First-principles data

HgAl2SeTe3 (space group P1) by B1WC => calculated smallest direct gap 1.970 eV
YScO₄ (space group #8) by MACE-MPA-0 (machine-learned potential) => lowest optical phonon at the zone centre (negative if imaginary) 146.1 cm⁻¹
TaWRu4Rh2 (space group P4/mmm) by r²SCAN => density of states within about 0.2 eV of the Fermi level 0.798 states/eV per atom
CaZn₂Ga₄ (space group #139) by GGA-PBEsol => energy of formation -0.21 eV per atom
BeZn2Se2Te (space group P3m1) by GGA-PBEsol => calculated smallest direct gap 1.332 eV
In₂AlP₃ (space group #20) by optB86b-vdW (remark: doubtful: it includes the strain energy of another functional's geometry) => energy of formation -0.35 eV per atom
TiRuTe (space group #216) by HSE06 => calculated smallest direct gap 1.942 eV
Li₂InGaSe₄ (space group #82) by r2SCAN+D3(BJ)-ATM => hole mass (harmonic mean over directions) 0.532 m_e
TaNb₂HfN₄ (space group #25) by GGA-PBEsol => bulk modulus 319 GPa
Sr₂Ni₂In₃Sn₃ (space group #5) by r²SCAN => volume 24.4 Å³ per atom
In₄AlSb₂P₃ (space group #8) by r2SCAN+D3(BJ) => hole mass (harmonic mean over directions) 0.157 m_e, energy of mixing from In4AlSb5 and In4AlP5 in the Imm2 structure 34.36 meV/atom
MgZn4O5 (space group C2/m) by GGA-PBEsol => elastic Debye temperature 545.2 K